evGW@r²SCAN gives Zr₃SSe₅ [P3m1] (at 2 GPa) a theoretical smallest valence-to-conduction band gap at the same k-point of 1.714 eV.
MACE-MPA-0 (machine-learned potential) gives Rb₂SeSO₅ [P1] an incompressibility of 8 GPa.